Simulation summary

PBEsol+SOC predicts that the (10-11) surface plane of U2PN2 (space group #164) (5.8 Å film) has a largest spin moment on one atom of 1.431 μB and a largest orbital moment on one atom, in size of 1.764 μB.
HSEsol predicts that HfVS2Te2 (space group #10) has a largest spin moment on one atom of 1.713 μB.
DFT (PBEsol) gives the (11-20) surface of rhombohedral NdOF (space group R-3m) (5.9 Å film) a largest spin moment on one atom of 2.876 μB.
hybrid DFT (HSE06) predicts that Hf substituting for V (site 1 of 2) in SrNb2V2O11 (space group Cm) (1 in 4) (remark: doubtful: two programs disagree under PBEsol) has a largest spin moment on one atom of 0.817 μB.
vdW-DF2 gives the (110) surface plane of CaV3O8 (space group #12) (14.0 Å film) a largest spin moment on one atom of 0.835 μB.
AM05+U predicts that Ba3MgFe2O9 (space group #164) has a largest spin moment on one atom of 2.867 μB.
DFT (r2SCAN) gives the (010) surface plane of CsCo3O6 (space group #12) (8.4 Å film) a largest spin moment on one atom of 2.055 μB.
PBEsol+SOC predicts that MnSb2S4 (space group P-1) (remark: not the ground state) has a largest spin moment on one atom of 4.237 μB and a largest orbital moment on one atom, in size of 0.004 μB.